{"formula": "Hf2Ti7", "sg": "Amm2", "xc": "LDA", "lattice constant a [Å]": 2.846, "length of lattice vector b [Å]": 13.58, "cell parameter along the c axis [Å]": 7.881, "crystallographic density Dx [g/cc]": 7.548, "⟨dNN⟩ [Å]": 2.644, "shortest interatomic distance d_min [Å]": 2.519}
{"formula": "Cu-Al compound CuAl7", "sg": "No. 10", "case": "Ga substituting for Al (GaAl) (site 2 of 5), 1 out of 28", "xc": "r²SCAN+rVV10", "DOS within ~0.4 eV of EF [states/eV per atom]": 0.359}
{"formula": "ordered TaW0.5Mo0.5S4", "sg": "No. 25", "xc": "r²SCAN+D3(BJ)", "DOS within ~0.4 eV of EF [states/eV per atom]": 0.373}
{"formula": "MnP-type PtGe", "xc": "optB86b-vdW", "DOS within ~0.2 eV of EF [states/eV per atom]": 0.256}
{"formula": "ordered GaSb0.5As0.5", "sg": "No. 25", "case": "neutral interstitial Ga (Ga_i), 24-atom simulation cell, with respect to the elemental phases", "xc": "r²SCAN", "remark": "doubtful: it includes the strain energy of another functional's geometry", "formation enthalpy [eV]": 1.89}
{"formula": "zinc-blende SnC (110)", "sg": "No. 216", "case": "8.9-Å-thick slab passivated with hydrogen", "xc": "LDA", "theoretical energy gap [eV]": 1.74}
{"formula": "rubidium thallium telluride RbTlTe", "sg": "No. 62", "case": "(010)-oriented surface, 5.1 Å slab", "xc": "r²SCAN+D3(BJ)", "conduction band minimum below the vacuum level [eV]": 1.13}
{"formula": "MgHgZnTe3", "sg": "P3m1", "xc": "GGA-PBE", "remark": "doubtful: it includes the strain energy of another functional's geometry", "ΔEf [eV/atom]": -0.46}
{"formula": "YCI", "sg": "No. 12", "case": "isolated sheet, 2L", "xc": "r²SCAN+rVV10", "work function [eV]": 4.40}
{"formula": "CuPt-ordered Ga0.5Al0.5As (11-20)", "case": "12.0 Å slab", "xc": "GGA-PBE", "theoretical energy gap [eV]": 0.99}
{"formula": "K4HfCS6", "sg": "Imm2", "case": "(010) surface, 5.7 Å film", "xc": "rSCAN", "remark": "doubtful: it includes the strain energy of another functional's geometry", "specific surface energy [J m⁻²]": 0.27}
{"formula": "indium gallium phosphide In2GaP3", "sg": "No. 44", "xc": "r²SCAN", "theoretical largest energy gap near the Fermi level [eV]": 1.270, "theoretical ε(lowest unoccupied) − ε(highest occupied) [eV]": 1.270}
{"formula": "W2S3Te", "sg": "P3m1", "case": "neutral Te-on-W antisite (next to 6 S), 24-atom cell", "xc": "rev-vdW-DF2", "mean radial displacement of the defect's first coordination shell (positive outward) [Å]": 0.139, "greatest distance moved by any host atom [Å]": 0.148}
{"formula": "Pd-Au compound PdAu", "sg": "No. 166", "case": "neutral Au vacancy (VAu), +0.8% equibiaxial strain in (0001) ∥ cubic {111}, supercell size: 32 atoms, μ at the Au-rich limit", "xc": "WC", "remark": "doubtful: it includes the strain energy of another functional's geometry", "formation enthalpy [eV]": 1.49}
{"formula": "ordered Si0.25Ge0.75O2", "sg": "No. 5", "xc": "revPBE", "remark": "doubtful: it includes the strain energy of another functional's geometry", "E_mix (ref. SiO2 and GeO2, both P41212) [meV per atom]": 6.966}
{"formula": "manganese silicide Mn3Si", "sg": "No. 225", "case": "Ge substituting for Si (GeSi), 25% Ge-doped", "xc": "GGA-PBEsol", "remark": "doubtful", "lattice constant a [Å]": 5.595, "doped-site bond distance d_avg, averaged over the 8 nearest neighbours [Å]": 2.444, "ΔV_atom/V_atom [%]": 1.558}